Relaxed structures from a DFT study of interstitial O near the interface of Al2O3 on cation-terminated In0.5Ga0.5As(001)

They can include metastable forms and reference structures, such as a clean host or a free molecule. Learned potentials proposed many of the starting structures, and made any amorphous part.

A periodic cell (Al58As48Ga28H2In28O99, charge -2), relaxed in r2SCAN:
263
Lattice="11.849 0 0 0 11.7451 0 0.4268 0.5867 31.418" pbc="T T T"
In 0.433 0.105 0.057
Ga 9.15 3.132 0.088
O 7.895 10.592 0.139
Ga 2.702 3.329 0.281
In 11.394 6.676 0.31
In 6.177 0.057 0.497
Ga 2.864 9.192 0.85
Ga 8.937 9.277 0.944
As 4.36 4.814 1.515
As 7.514 7.335 1.587
As 7.68 1.863 1.663
As 10.288 4.722 1.668
As 1.678 1.663 1.815
As 1.522 7.5 1.86
As 10.55 10.814 1.895
As 4.387 10.648 1.989
In 5.91 3.325 3.032
In 5.788 8.676 2.993
In 0.137 3.298 3.115
Ga 3.061 6.077 3.224
Ga 8.85 6.082 3.215
Ga 9.174 0.557 3.251
In 0.068 9.156 3.334
Ga 2.985 0.365 3.406
O 7.51 9.722 3.389
As 4.45 1.844 4.689
As 7.519 4.641 4.693
As 1.691 4.679 4.701
As 10.252 7.612 4.657
As 7.916 10.781 4.736
As 10.432 1.982 4.76
As 4.303 7.588 4.776
As 1.683 10.571 4.82
In 5.997 0.265 6.088
In 11.898 6.169 6.112
In 11.928 0.37 6.2
Ga 3.057 3.252 6.178
Ga 8.941 3.275 6.205
In 6.014 6.177 6.18
Ga 9.03 9.135 6.209
Ga 3.037 9.122 6.26
As 7.605 1.72 7.614
As 1.654 7.612 7.642
As 7.613 7.674 7.634
As 1.712 1.799 7.665
As 4.426 4.699 7.651
As 10.326 4.73 7.651
As 4.436 10.592 7.657
As 10.383 10.59 7.678
Ga 3.063 0.313 9.114
Ga 8.98 0.292 9.113
In 6.035 3.22 9.107
In 11.925 3.247 9.111
Ga 3.045 6.157 9.092
Ga 8.97 6.196 9.097
In 6.008 9.106 9.125
In 11.951 9.1 9.145
As 4.425 1.774 10.589
As 10.342 1.755 10.58
As 1.666 4.734 10.578
As 7.631 4.722 10.563
As 4.415 7.598 10.569
As 10.341 7.62 10.601
As 1.693 10.592 10.574
As 7.617 10.568 10.587
Ga 3.041 3.263 12.008
Ga 8.991 3.256 12.021
Ga 3.009 9.056 11.982
Ga 8.965 9.078 12.048
In 6.057 0.331 12.053
In 11.927 0.276 12.066
In 6.039 6.163 12.066
In 11.941 6.174 12.11
As 4.402 10.52 13.367
As 1.652 1.841 13.471
As 7.64 1.842 13.513
As 4.421 4.684 13.502
As 10.319 10.518 13.517
As 10.365 4.657 13.562
As 7.644 7.609 13.572
As 1.673 7.673 13.576
Ga 3.069 0.295 14.739
Ga 8.996 0.319 14.908
Ga 3.05 6.132 14.944
In 6 9.168 14.91
In 5.961 3.208 15.019
In 11.956 3.239 15.114
Ga 9.014 6.095 15.063
In 11.793 9.006 15.078
As 1.608 10.714 16.208
As 4.493 1.479 16.333
As 7.468 10.797 16.326
As 4.496 7.585 16.383
As 10.386 1.609 16.509
As 7.643 4.561 16.529
As 1.785 4.725 16.512
As 10.363 7.46 16.695
Ga 2.883 9.057 17.414
Ga 8.75 9.14 17.502
Ga 3.078 2.919 17.621
In 6.413 6.464 17.789
In 0.438 0.49 18.025
Ga 8.91 2.871 18.01
O 1.53 7.982 18.161
In 6.1 0.436 18.29
In 0.427 6.177 18.293
O 7.373 8.181 18.398
O 1.64 2.125 18.597
O 7.91 1.54 18.938
O 4.356 3.324 18.949
H 9.691 3.785 19.001
O 2.795 10.026 19.099
O 8.748 10.176 19.15
O 3.426 6.027 19.517
O 4.33 0.697 19.617
Al 1.358 8.96 19.596
O 5.709 10.214 19.721
O 0.782 4.635 19.791
Al 4.623 4.833 19.782
O 6.116 5.823 19.795
Al 7.218 9.306 19.77
O 11.508 9.331 19.842
O 11.688 11.757 19.964
Al 1.187 2.963 20.077
Al 10.213 10.645 20.13
Al 4.043 10.778 20.144
O 11.835 6.977 20.514
Al 4.399 2.242 20.574
Al 8.061 1.48 20.746
O 11.5 2.502 20.816
O 6.31 2.194 20.9
Al 3.148 6.818 20.995
O 2.303 8.319 20.957
O 9.619 0.499 21.127
O 2.635 2.928 21.1
O 7.241 8.208 21.203
Al 0.515 5.524 21.264
O 4.797 4.022 21.375
Al 6.243 6.713 21.357
Al 11.036 8.351 21.355
O 9.629 9.567 21.445
O 8.606 3.104 21.505
Al 11.461 0.846 21.632
O 3.22 10.619 21.812
Al 10.338 3.289 21.938
Al 6.743 3.688 21.904
O 7.388 11.918 21.91
O 2.183 5.668 22.009
O 4.599 6.934 21.992
O 4.343 1.204 22.18
O 11.006 4.91 22.237
O 1.287 0.921 22.385
Al 3.115 4.076 22.437
O 6.966 5.436 22.359
O 9.926 7.397 22.481
Al 8.526 8.558 22.504
O 0.374 9.058 22.534
Al 2.19 9.248 22.474
Al 6.027 1.084 22.592
Al 9.02 11.478 22.801
Al 2.913 12.11 22.815
O 10.901 11.446 23.05
O 11.053 2.315 23.244
O 6.559 2.692 23.354
Al 10.318 6.027 23.488
O 1.643 3.743 23.607
O 2.916 8.095 23.638
O 4.2 4.741 23.7
O 8.575 9.962 23.685
Al 1.082 2.054 23.791
Al 3.84 6.551 23.799
O 7.636 7.68 23.836
Al 11.842 10.224 23.833
O 8.87 1.162 23.939
Al 7.307 5.981 24.044
O 1.823 10.328 24.084
O 8.987 5.165 24.224
O 2.832 1.287 24.354
O 11.79 6.349 24.444
O 6.206 12.193 24.361
Al 7.364 1.765 24.593
Al 1.222 5.097 24.733
O 5.312 6.797 24.736
Al 10.354 1.653 24.883
Al 8.198 8.925 25.103
Al 2.432 8.973 25.101
O 12.131 1.422 25.225
Al 5.077 4.639 25.244
O 6.838 4.772 25.244
O 11.048 9.535 25.241
O 2.669 5.929 25.258
O 6.374 9.53 25.383
O 9.505 7.544 25.555
Al 8.582 4.12 25.687
Al 11.434 7.752 25.712
O 10.279 3.336 25.761
Al 6.098 11.211 25.836
Al 3.727 1.448 25.88
Al 5.418 8.147 25.896
O 4.669 3.008 25.958
O 7.864 2.503 26.061
O 1.275 8.293 26.21
O 3.754 8.747 26.218
O 1.071 4.285 26.309
O 9.78 12.211 26.251
O 4.593 11.779 26.518
O 8.609 9.68 26.697
Al 10.308 10.48 26.704
Al 0.774 1.024 26.838
O 4.572 5.338 26.908
Al 2.651 5.089 27.033
O 2.428 1.472 27.117
Al 11.449 3.65 27.087
Al 9.409 6.639 27.064
O 11.173 6.556 27.067
O 6.603 7.457 27.066
O 12.124 11.15 27.058
O 8.779 5.016 27.227
O 6.969 12.027 27.189
Al 8.494 1.228 27.343
Al 2.619 8.075 27.598
Al 4.902 3.635 27.734
O 11.58 2.05 27.849
O 1.934 6.433 27.992
Al 7.633 8.817 28.038
Al 5.641 6.311 28.12
O 3.148 3.787 28.205
O 10.829 9.437 28.217
O 6.333 4.574 28.447
O 4.183 7.536 28.392
O 6.045 9.693 28.43
Al 5.451 12.062 28.364
O 4.95 2.057 28.454
O 8.898 2.615 28.488
Al 12.125 6.195 28.482
O 8.879 7.451 28.466
Al 12.22 10.403 28.627
Al 8.088 4.163 28.674
O 11.78 4.474 28.687
O 1.97 9.503 28.673
Al 3.117 1.926 28.758
O 9.251 12.007 28.799
O 3.743 11.87 29.129
Al 10.553 1.414 29.2
Al 5.198 8.535 29.436
Al 9.986 8.474 29.481
O 8.424 9.485 29.517
O 6.207 7.091 29.712
O 11.434 7.186 29.7
Al 3.035 10.451 29.745
O 11.745 11.768 29.698
Al 8.098 11.144 29.806
O 6.545 12.013 29.843
O 1.744 2.094 29.893
Al 0.68 3.508 30.019
O 8.464 4.694 30.336
O 10.933 2.647 30.561
O 4.169 9.352 30.583
H 4.131 3.224 30.711
O 1.524 4.624 31.057
O 10.442 8.855 31.197
O 2.108 10.77 31.198
In 6.976 6.041 31.351

A periodic cell (Al58As48Ga28H2In28O99), relaxed in r2SCAN:
263
Lattice="11.849 0 0 0 11.7451 0 0.4268 0.5867 31.418" pbc="T T T"
In 6.563 5.673 0.003
In 0.56 0.112 0.067
O 7.958 10.635 0.134
Ga 2.715 3.327 0.24
In 11.445 6.637 0.27
In 6.209 0.05 0.512
Ga 2.972 9.166 0.862
Ga 9.021 9.319 0.884
As 7.694 1.945 1.52
As 4.416 4.755 1.521
As 10.303 4.712 1.638
As 1.757 1.673 1.835
As 1.578 7.469 1.819
As 7.572 7.485 1.756
As 10.662 10.801 1.849
As 4.494 10.589 2.045
Ga 9.142 0.556 2.992
In 0.068 3.188 3.108
In 5.975 3.28 3.061
Ga 3.049 6.011 3.192
Ga 8.926 6.064 3.229
In 5.867 8.735 3.304
In 0.142 9.126 3.319
Ga 3.067 0.329 3.403
O 7.762 11.195 3.473
As 4.522 1.79 4.716
As 10.323 1.827 4.714
As 1.675 4.571 4.652
As 7.552 4.639 4.692
As 10.353 7.562 4.66
As 4.223 7.462 4.796
As 1.729 10.549 4.811
As 7.321 10.218 4.89
In 0.115 6.098 6.125
In 11.905 0.297 6.16
Ga 3.069 3.184 6.159
Ga 8.936 3.222 6.176
In 5.981 6.101 6.193
Ga 9.031 8.993 6.183
In 5.963 0.247 6.269
Ga 3.012 9.054 6.266
As 1.682 1.738 7.638
As 10.329 4.671 7.625
As 7.589 7.596 7.645
As 10.334 10.532 7.625
As 7.617 1.724 7.661
As 4.394 4.638 7.666
As 1.644 7.57 7.677
As 4.373 10.519 7.723
Ga 8.978 0.244 9.11
Ga 3.003 0.261 9.137
In 6.006 3.186 9.132
In 11.922 3.199 9.108
Ga 3.038 6.115 9.112
Ga 8.969 6.131 9.096
In 11.898 9.064 9.123
In 6.004 9.058 9.152
As 4.395 1.725 10.587
As 10.344 1.709 10.586
As 1.654 4.69 10.578
As 7.614 4.683 10.576
As 4.41 7.553 10.592
As 10.323 7.573 10.592
As 1.634 10.54 10.588
As 7.616 10.532 10.589
In 6.045 0.297 12.044
Ga 3.026 3.224 12.008
Ga 8.99 3.221 12.021
Ga 3.001 9.032 11.985
Ga 8.956 9.034 12.044
In 11.919 0.251 12.104
In 6.042 6.135 12.096
In 11.932 6.138 12.101
As 4.392 10.499 13.366
As 1.651 1.821 13.495
As 7.627 1.812 13.501
As 4.406 4.647 13.5
As 10.302 10.477 13.517
As 10.355 4.635 13.56
As 1.662 7.643 13.563
As 7.648 7.585 13.591
Ga 3.075 0.275 14.748
Ga 8.988 0.295 14.899
Ga 3.053 6.123 14.94
In 5.987 9.141 14.906
In 5.968 3.194 15.02
In 11.934 3.22 15.121
Ga 9.018 6.066 15.073
In 11.807 8.993 15.08
As 1.611 10.709 16.206
As 4.498 1.469 16.336
As 7.458 10.773 16.31
As 4.501 7.563 16.384
As 10.371 1.581 16.502
As 7.645 4.546 16.532
As 1.772 4.718 16.495
As 10.38 7.438 16.69
Ga 2.912 9.067 17.402
Ga 8.767 9.126 17.494
Ga 3.082 2.92 17.627
In 6.428 6.456 17.794
In 0.441 0.494 18.019
Ga 8.888 2.832 18.003
O 1.536 8.019 18.143
In 6.096 0.408 18.284
In 0.506 6.204 18.31
O 7.388 8.178 18.387
O 1.633 2.136 18.582
O 7.864 1.509 18.923
O 4.356 3.346 18.935
H 9.66 3.719 19.015
O 2.833 10.041 19.078
O 8.766 10.185 19.113
O 3.39 6.037 19.5
O 4.352 0.72 19.597
Al 1.375 9.005 19.578
O 5.748 10.27 19.667
O 0.751 4.64 19.763
Al 4.601 4.854 19.779
O 6.093 5.845 19.786
Al 7.242 9.317 19.754
O 11.524 9.354 19.82
O 11.691 11.779 19.952
Al 1.179 2.972 20.068
Al 10.216 10.662 20.117
Al 4.062 10.805 20.138
O 11.823 6.977 20.462
Al 4.404 2.263 20.574
Al 8.042 1.495 20.744
O 11.495 2.519 20.817
O 6.304 2.226 20.893
O 2.296 8.336 20.934
Al 3.129 6.829 20.986
O 9.607 0.511 21.103
O 2.631 2.946 21.081
Al 0.492 5.531 21.247
O 7.228 8.231 21.189
Al 11.04 8.361 21.326
O 4.782 4.044 21.368
Al 6.232 6.733 21.352
O 9.625 9.561 21.399
O 8.599 3.117 21.497
Al 11.462 0.862 21.623
O 3.227 10.634 21.788
Al 10.329 3.304 21.942
Al 6.744 3.711 21.905
O 7.378 11.947 21.917
O 2.158 5.678 21.985
O 4.583 6.945 21.973
O 4.338 1.213 22.171
O 10.992 4.929 22.23
O 1.287 0.942 22.381
Al 3.106 4.096 22.428
O 6.959 5.461 22.354
O 9.933 7.412 22.458
Al 8.533 8.574 22.485
O 0.375 9.07 22.51
Al 2.193 9.263 22.455
Al 6.018 1.105 22.612
Al 9.019 11.514 22.797
Al 2.907 12.115 22.819
O 10.903 11.46 23.012
O 11.048 2.343 23.251
O 6.553 2.715 23.354
Al 10.309 6.052 23.485
O 1.645 3.763 23.599
O 2.92 8.117 23.62
O 4.197 4.763 23.693
O 8.594 9.987 23.657
Al 1.078 2.078 23.784
Al 3.848 6.575 23.799
O 7.649 7.712 23.824
Al 11.846 10.245 23.803
O 8.88 1.183 23.943
Al 7.283 6.02 24.045
O 1.833 10.353 24.052
O 8.976 5.202 24.233
O 6.212 0.479 24.381
O 2.837 1.294 24.359
O 11.789 6.379 24.43
Al 7.374 1.796 24.592
Al 1.22 5.126 24.717
O 5.337 6.842 24.701
Al 10.348 1.703 24.903
Al 2.442 8.999 25.083
Al 8.218 8.964 25.084
O 12.129 1.468 25.228
Al 5.075 4.627 25.231
O 6.827 4.798 25.24
O 2.664 5.966 25.236
O 11.062 9.579 25.226
O 6.401 9.57 25.381
O 9.517 7.592 25.541
Al 8.57 4.166 25.701
Al 11.442 7.789 25.693
O 10.277 3.383 25.788
Al 3.74 1.455 25.881
Al 5.442 8.183 25.87
Al 6.132 11.246 25.865
O 7.874 2.541 26.049
O 4.67 3.018 25.964
O 1.284 8.334 26.203
O 3.77 8.766 26.199
O 9.789 0.526 26.281
O 1.077 4.317 26.299
O 4.622 11.808 26.547
O 8.631 9.729 26.68
Al 10.325 10.53 26.686
Al 0.789 1.059 26.828
O 4.561 5.365 26.877
Al 2.657 5.116 27.008
O 11.175 6.588 27.046
Al 9.41 6.684 27.046
O 12.144 11.185 27.045
O 2.442 1.49 27.122
Al 11.464 3.68 27.09
O 6.604 7.494 27.066
O 8.738 5.085 27.232
O 7 12.072 27.224
Al 8.5 1.324 27.382
Al 2.644 8.103 27.579
Al 4.89 3.671 27.735
O 11.602 2.079 27.865
O 1.956 6.465 27.969
Al 7.659 8.874 28.019
Al 5.624 6.352 28.105
O 3.138 3.818 28.202
O 10.854 9.475 28.205
Al 12.145 6.23 28.443
O 4.202 7.567 28.396
O 6.071 9.735 28.411
Al 5.469 12.107 28.376
O 4.957 2.099 28.472
O 8.752 2.718 28.526
O 6.275 4.646 28.473
O 8.892 7.501 28.454
Al 0.421 10.408 28.592
Al 8.019 4.276 28.695
O 11.797 4.515 28.683
O 2.013 9.526 28.676
Al 3.129 1.953 28.755
O 9.3 12.107 28.841
Al 10.685 1.373 29.246
O 3.754 11.906 29.152
Al 5.231 8.58 29.411
Al 10.011 8.505 29.456
O 8.462 9.547 29.5
O 6.227 7.139 29.727
O 11.473 7.219 29.672
O 11.844 11.755 29.712
Al 3.072 10.47 29.761
Al 8.133 11.206 29.797
O 1.764 2.135 29.912
O 6.556 12.025 29.865
Al 0.694 3.551 30.011
O 8.38 4.86 30.376
O 10.944 2.693 30.538
O 4.227 9.377 30.582
H 4.168 3.256 30.683
O 1.54 4.655 31.07
O 10.445 8.81 31.192
O 2.195 10.762 31.252
Ga 9.558 3.788 31.413

A periodic cell (Al58As48Ga28H2In28O99, charge +1, net moment 1 μB), relaxed in r2SCAN:
263
Lattice="11.849 0 0 0 11.7451 0 0.4268 0.5867 31.418" pbc="T T T"
In 0.546 0.11 0.038
O 7.948 10.624 0.126
Ga 2.702 3.317 0.225
In 11.449 6.624 0.259
In 6.2 0.04 0.497
Ga 2.963 9.163 0.851
Ga 9.018 9.312 0.867
As 7.686 1.93 1.52
As 4.408 4.749 1.511
As 10.298 4.71 1.637
As 7.57 7.473 1.745
As 1.747 1.662 1.826
As 1.574 7.463 1.815
As 10.66 10.796 1.833
As 4.486 10.586 2.04
Ga 9.139 0.542 2.982
In 5.967 3.276 3.045
In 0.06 3.18 3.097
Ga 3.048 6.004 3.18
Ga 8.919 6.058 3.227
In 5.859 8.724 3.284
In 0.136 9.121 3.302
Ga 3.055 0.323 3.396
O 7.788 11.143 3.467
As 1.665 4.568 4.641
As 4.508 1.793 4.705
As 10.314 1.823 4.707
As 7.544 4.63 4.685
As 10.336 7.571 4.654
As 4.217 7.459 4.79
As 1.72 10.539 4.803
As 7.307 10.204 4.886
In 11.897 0.292 6.148
In 0.107 6.099 6.116
Ga 3.057 3.185 6.16
Ga 8.931 3.219 6.173
In 5.976 6.095 6.184
Ga 9.022 8.985 6.202
In 5.957 0.261 6.26
Ga 3.009 9.051 6.262
As 1.674 1.729 7.629
As 10.324 4.673 7.617
As 7.58 7.582 7.648
As 10.327 10.535 7.623
As 7.612 1.722 7.658
As 4.385 4.641 7.661
As 1.636 7.567 7.669
As 4.372 10.523 7.71
Ga 8.972 0.241 9.12
Ga 3 0.264 9.144
In 6 3.187 9.131
In 11.918 3.195 9.106
Ga 3.029 6.112 9.119
Ga 8.968 6.123 9.108
In 11.894 9.061 9.122
In 5.995 9.054 9.152
As 4.388 1.73 10.584
As 10.337 1.714 10.582
As 1.644 4.687 10.576
As 7.605 4.679 10.576
As 4.399 7.556 10.589
As 10.318 7.576 10.591
As 1.626 10.54 10.582
As 7.606 10.528 10.586
Ga 3.019 3.225 12.021
Ga 8.985 3.221 12.033
Ga 2.99 9.031 11.995
In 6.04 0.297 12.05
In 11.913 0.254 12.11
In 6.035 6.136 12.101
In 11.926 6.137 12.11
Ga 8.949 9.034 12.056
As 4.383 10.503 13.363
As 1.641 1.823 13.496
As 7.62 1.812 13.501
As 4.399 4.652 13.501
As 10.297 10.481 13.517
As 10.347 4.638 13.562
As 1.653 7.642 13.565
As 7.641 7.585 13.59
Ga 3.068 0.275 14.76
Ga 8.982 0.298 14.912
In 5.979 9.145 14.911
In 5.965 3.198 15.029
Ga 3.046 6.124 14.955
In 11.925 3.221 15.133
Ga 9.012 6.07 15.09
In 11.798 8.994 15.091
As 1.602 10.71 16.207
As 4.496 1.47 16.334
As 7.447 10.776 16.309
As 4.496 7.567 16.385
As 10.366 1.581 16.507
As 7.639 4.549 16.537
As 1.765 4.716 16.499
As 10.376 7.441 16.695
Ga 2.906 9.069 17.408
Ga 8.759 9.129 17.502
Ga 3.077 2.915 17.637
In 6.42 6.458 17.805
In 0.436 0.488 18.033
Ga 8.882 2.828 18.016
O 1.528 8.022 18.139
In 6.091 0.407 18.305
In 0.514 6.202 18.332
O 7.38 8.182 18.388
O 1.625 2.134 18.581
O 7.862 1.504 18.925
O 4.353 3.345 18.933
H 9.655 3.725 19.015
O 2.826 10.043 19.077
O 8.758 10.19 19.111
O 3.378 6.032 19.498
O 4.34 0.719 19.591
Al 1.367 9.005 19.581
O 5.744 10.276 19.664
O 0.749 4.633 19.768
Al 4.591 4.851 19.783
O 6.083 5.843 19.787
Al 7.237 9.318 19.762
O 11.514 9.349 19.815
O 11.685 11.775 19.958
Al 1.172 2.964 20.074
Al 10.209 10.661 20.123
Al 4.054 10.805 20.141
O 11.818 6.969 20.459
Al 4.399 2.259 20.58
Al 8.036 1.488 20.751
O 11.484 2.515 20.811
O 6.298 2.218 20.89
O 2.29 8.332 20.931
Al 3.122 6.824 20.988
O 9.599 0.504 21.107
O 2.627 2.94 21.081
O 7.218 8.227 21.189
Al 0.486 5.525 21.254
Al 11.031 8.354 21.324
O 4.776 4.037 21.368
Al 6.225 6.728 21.357
O 9.614 9.551 21.395
O 8.592 3.111 21.495
Al 11.451 0.865 21.638
O 3.22 10.626 21.786
Al 10.32 3.3 21.94
Al 6.737 3.703 21.906
O 7.369 11.937 21.917
O 2.152 5.673 21.986
O 4.576 6.938 21.972
O 4.332 1.2 22.168
O 10.985 4.922 22.231
O 1.282 0.936 22.38
Al 3.099 4.09 22.43
O 6.952 5.453 22.353
O 9.928 7.404 22.455
Al 8.526 8.566 22.486
O 0.368 9.065 22.505
Al 2.186 9.255 22.455
Al 6.01 1.094 22.616
Al 9.009 11.508 22.803
Al 2.9 12.104 22.82
O 10.892 11.451 23.017
O 11.042 2.324 23.238
O 6.544 2.706 23.354
Al 10.302 6.048 23.487
O 1.637 3.757 23.598
O 2.913 8.108 23.619
O 4.191 4.755 23.693
O 8.587 9.978 23.657
Al 1.079 2.07 23.785
Al 3.841 6.567 23.801
O 7.641 7.703 23.822
Al 11.839 10.236 23.803
O 8.867 1.181 23.944
Al 7.278 6.011 24.045
O 1.828 10.346 24.049
O 8.97 5.193 24.229
O 6.202 0.471 24.382
O 2.832 1.288 24.357
O 11.786 6.373 24.427
Al 7.362 1.791 24.598
Al 1.215 5.12 24.717
O 5.332 6.83 24.703
Al 10.344 1.69 24.896
Al 2.438 8.993 25.082
Al 8.212 8.954 25.084
O 12.124 1.462 25.225
Al 5.072 4.618 25.229
O 6.824 4.786 25.239
O 2.662 5.957 25.238
O 11.057 9.568 25.224
O 6.396 9.559 25.382
O 9.511 7.579 25.536
Al 8.566 4.155 25.694
Al 11.439 7.781 25.69
O 10.271 3.371 25.775
Al 3.733 1.447 25.879
Al 5.436 8.172 25.87
Al 6.122 11.234 25.863
O 4.667 3.008 25.963
O 7.864 2.533 26.06
O 1.281 8.326 26.201
O 3.766 8.759 26.198
O 9.783 0.513 26.273
O 1.072 4.31 26.298
O 4.613 11.798 26.548
O 8.626 9.714 26.682
Al 10.319 10.519 26.685
Al 0.78 1.052 26.827
O 4.561 5.353 26.879
Al 2.654 5.107 27.008
O 11.171 6.579 27.041
Al 9.407 6.67 27.04
O 12.135 11.177 27.043
O 2.434 1.483 27.12
Al 11.455 3.674 27.081
O 6.601 7.481 27.065
O 8.745 5.066 27.229
O 6.99 12.06 27.22
Al 8.495 1.303 27.372
Al 2.638 8.095 27.576
Al 4.889 3.659 27.731
O 11.596 2.076 27.863
O 1.953 6.456 27.97
Al 7.656 8.855 28.017
Al 5.624 6.336 28.101
O 3.136 3.809 28.202
O 10.848 9.465 28.206
Al 12.141 6.22 28.435
O 4.198 7.557 28.391
O 6.072 9.723 28.416
Al 5.459 12.098 28.369
O 4.953 2.09 28.473
O 8.798 2.695 28.531
O 6.285 4.626 28.467
O 8.89 7.482 28.451
Al 0.409 10.407 28.592
Al 3.124 1.945 28.749
Al 8.031 4.251 28.687
O 11.787 4.508 28.678
O 2.001 9.519 28.674
O 9.282 12.078 28.827
Al 10.638 1.39 29.227
O 3.746 11.899 29.152
Al 5.225 8.567 29.407
Al 10.009 8.489 29.452
O 8.455 9.521 29.508
O 6.218 7.123 29.726
O 11.468 7.204 29.669
O 11.817 11.764 29.703
Al 3.064 10.461 29.753
Al 8.118 11.182 29.786
O 1.765 2.134 29.914
O 6.547 12.014 29.859
Al 0.684 3.544 30.001
O 8.378 4.837 30.374
O 10.936 2.689 30.543
O 4.219 9.368 30.579
H 4.173 3.253 30.685
O 1.525 4.646 31.071
O 10.445 8.794 31.191
O 2.185 10.757 31.246
Ga 9.558 3.777 31.415
In 6.991 6.242 31.407
